DFT results

Compound & Space group & Case & Method & Result \\
\hline
CsK2InBr4 & I4/mmm & at 2 GPa & GLLB-SC & conduction-band effective mass 0.50 m0 \\
monoclinic Br2 Cl1 Cs2 Hg2 I3 & Pm, monoclinic & - & PBEsol+D3(BJ) & theoretical band gap 2.2 eV \\
tetragonal Hf1 O8 Zr3 & P422, tetragonal & - & DFT-HSE06 & unit-cell edge length a 5.097 angstrom; unit cell dimension c 5.067 angstrom; D_calc 7.319 g cm⁻³; mean nearest-neighbour (NN) spacing 2.077 angstrom \\
orthorhombic Al2 Co1 In1 & Cmcm, orthorhombic & - & r2SCAN+rVV10 & theoretical band gap 0.0 eV \\
tetragonal B4 Cr1 Cu1 Nb4 & P4/m, tetragonal & - & DFT-HSE06 & theoretical band gap 0.0 eV \\
trigonal C1 Cr1 Ga1 V1 & P3m1, trigonal & 17% unlike-species pairs, P3m1 ordering & DFT-r2SCAN & heat of formation -0.3 eV/atom \\
hexagonal C2 Cr1 N2 Ti3 & P-6m2, hexagonal & - & MACE-MPA-0 (machine-learned potential) & volume per atom 10 Å3/atom \\
hexagonal S1 Zr2 & P6_3/mmc, hexagonal & pressurized to 2.5 GPa & r2SCAN+SOC & volume per atom 20 Å3/atom \\